Simulation summary

According to GGA-PBE, KBH<sub>4</sub> (#129) has a magnetic moment of 0.0 μB/atom. At the r2SCAN+rVV10 level, YBiOSe<sub>2</sub> (#164) shows a magnetic moment of 0.0 μB/atom. At the GGA-PBE level, Li2MgIr (Fm-3m) shows a magnetic moment of 0.0 μB/atom. According to r2SCAN+rVV10, CsMgFeSe<sub>2</sub>S (#63) has a magnetic moment of 0.0 μB/atom.